Rh₄Al in I4/m, tetragonal by hybrid DFT (HSE06) -> D(E) averaged from about 0.2 eV below to about 0.2 eV above E_F 0.675 states/eV per atom
RuNiSi, (001) film, about 10 Å thick (on the ordered crystal's own axes), with Ir for the outermost Ni by hybrid DFT (HSE06) -> D(E) averaged from about 0.2 eV below to about 0.2 eV above E_F 0.532 states/eV per atom
RuIr₈ in I4/mmm, tetragonal, (110) surface plane, 5.7 Å film by DFT-PBEsol (remark: doubtful) -> D(E) averaged from about 0.2 eV below to about 0.2 eV above E_F 1.222 states/eV per atom
Mg₅Sb in Cmmm, orthorhombic by DFT (r2SCAN) -> D(E) averaged from about 0.2 eV below to about 0.2 eV above E_F 0.378 states/eV per atom
TaCo₂Al in Fm3̄m, cubic, (110) surface plane, 6.2 Å film by hybrid DFT (HSE06) -> D(E) averaged from about 0.2 eV below to about 0.2 eV above E_F 0.313 states/eV per atom, electron spin polarization in an energy window around E_F 52.93 %, max. atomic spin moment m_s 1.549 Bohr magnetons
Pd₃Cu in P6₃/mmc, hexagonal, (101̄0) surface plane, 9.3 Å film by DFT (r2SCAN) (remark: doubtful) -> D(E) averaged from about 0.2 eV below to about 0.2 eV above E_F 1.202 states/eV per atom
WCo5 in P-62m, (10-10) surface, 7.5 Å film by hybrid DFT (HSE06) (remark: doubtful: the cells may be in different spin or electronic states, so their differences needn't come from the stated change) -> D(E) averaged from about 0.2 eV below to about 0.2 eV above E_F 0.383 states/eV per atom, electron spin polarization in an energy window around E_F 20.26 %, max. atomic spin moment m_s 2.032 Bohr magnetons
Ti₅MoCu₂ in I4/mmm, tetragonal, (100) surface plane, 4.4 Å film by hybrid DFT (HSE06) -> D(E) averaged from about 0.2 eV below to about 0.2 eV above E_F 0.943 states/eV per atom
Sc₄Ag₂CuAl in R3̄m, rhombohedral, (112̄0) surface plane, 11.8 Å film by HISS -> D(E) averaged from about 0.2 eV below to about 0.2 eV above E_F 0.636 states/eV per atom
Mg₃Ga, slab cut parallel to the (111) plane, about 12 Å thick by DFT (r2SCAN) (remark: doubtful) -> D(E) averaged from about 0.2 eV below to about 0.2 eV above E_F 0.372 states/eV per atom
BaGa₃Al, slab cut parallel to the (100) plane, about 11 Å thick, with Sn for the outermost Al by hybrid DFT (HSE06) (remark: doubtful) -> D(E) averaged from about 0.2 eV below to about 0.2 eV above E_F 0.315 states/eV per atom
IrNi3B2 in C2/m, (100) surface, 11.3 Å film by DFT-PBEsol -> D(E) averaged from about 0.2 eV below to about 0.2 eV above E_F 0.532 states/eV per atom
CoNiCuAl3 in P4mm, (110) surface, 6.1 Å film by hybrid DFT (HSE06) -> D(E) averaged from about 0.2 eV below to about 0.2 eV above E_F 0.284 states/eV per atom, electron spin polarization in an energy window around E_F -2.55 %
IrCuZnGa, slab cut parallel to the (100) plane, about 10 Å thick by DFT (r2SCAN) -> D(E) averaged from about 0.2 eV below to about 0.2 eV above E_F 0.315 states/eV per atom
NbRh in P2₁/m, monoclinic, (001) surface plane, 9.7 Å film by hybrid DFT (HSE06) -> D(E) averaged from about 0.2 eV below to about 0.2 eV above E_F 0.532 states/eV per atom
LaPdSb₂, slab cut parallel to the (100) plane, about 9 Å thick, with As for the outermost Sb by DFT-PBEsol -> D(E) averaged from about 0.2 eV below to about 0.2 eV above E_F 0.591 states/eV per atom